{"compound": "InGaZnO4 quenched into the amorphous state at 270 K ps⁻¹", "system": "O atom (bonded to 1 In, 1 Ga and 2 Zn at 1.87 to 2.16 Å), undefected host, quenched structure no. 1", "method": "LAK on r2SCAN geometries", "remark": "such values missed their lab check; a learned potential made the glass; the sign means little, as η is near 1", "¹⁷O quadrupolar coupling constant C_Q [MHz]": 3.19}